{"compound": "trigonal CoNiCu6", "space_group": "P3m1, no. 156", "method": "GGA-PBEsol", "remark": "without LO-TO splitting", "top zone-centre optical mode [1/cm]": 281}
{"compound": "tetragonal Mg3AgCu2", "space_group": "P4/mmm, no. 123", "method": "MACE-MPA-0 (machine-learned potential)", "formation energy per atom [eV atom⁻¹]": -0.1}
{"compound": "rhombohedral ordered CdS0.6Te0.4", "space_group": "R3m, no. 160", "system": "Cl at the S position (site 2 of 3), 1 in 12", "method": "DFT-LDA", "theoretical E_gap (HOMO-LUMO) [eV]": 0.000}
{"compound": "Ni3PtO8", "space_group": "P-3m1", "method": "RPA@r²SCAN", "formation energy per atom [eV atom⁻¹]": -0.6}
{"compound": "tetragonal ordered Mg0.5Cd0.25Zn0.25Se", "space_group": "I-42m, no. 121", "system": "I at the Se position, 1 in 16", "method": "DFT-LDA", "remark": "doubtful: it includes the strain energy of another functional's geometry", "substitution energy E_sub [eV]": 1.3}
{"compound": "Mg3Rh2Cu", "space_group": "P4/mmm", "system": "(110) surface, 8.9 Å film", "method": "GGA-PBEsol", "surface energy γ [J m⁻²]": 1.5}
{"compound": "orthorhombic ordered Mg0.5Hg0.5S", "space_group": "Pna21, no. 33", "method": "HSE", "lattice constant a [angstrom]": 7.110, "unit-cell parameter b [angstrom]": 8.171, "lattice parameter c [angstrom]": 6.676, "crystallographic density Dx [g cm⁻³]": 4.949, "mean nearest-neighbour (NN) spacing [angstrom]": 2.477, "minimum interatomic distance [angstrom]": 2.449}
{"compound": "monoclinic YScAl4N6", "space_group": "Pm, no. 6", "method": "PET-MAD-S 1.6 (machine-learned potential)", "transverse wave speed cT in a polycrystalline solid [km/s]": 4.728, "θD from elastic constants [K]": 711.2}
{"compound": "ScHfZn2", "space_group": "P4/mmm", "system": "neutral Zn-on-Hf antisite, 32-atom cell", "method": "HSE", "mean density of states in a window of roughly ±0.4 eV centred on EF [states/eV per atom]": 0.496}
{"compound": "cubic ordered W0.25Mo0.75", "space_group": "Fm-3m, no. 225", "system": "Fe at the Mo position (next to 4 Mo and 4 W), 4.17% Fe", "method": "r²SCAN", "lattice constant a [angstrom]": 6.297, "⟨dNN⟩ (dopant site, 8-fold coordination) [angstrom]": 2.726, "ΔV/V (per-atom volumes) [%]": -0.638}
{"compound": "TaN", "space_group": "P-62m", "system": "Ag substituting for Ta (3-fold site), 11.1% Ag", "method": "r²SCAN", "lattice constant a [angstrom]": 5.245, "lattice parameter c [angstrom]": 2.893, "⟨dNN⟩ (dopant site, 3-fold coordination) [angstrom]": 2.217, "ΔV/V (per-atom volumes) [%]": 1.139}
{"compound": "Nb4Au", "space_group": "C2/m", "method": "mBEEF", "mean density of states in a window of roughly ±0.2 eV centred on EF [states/eV per atom]": 0.884}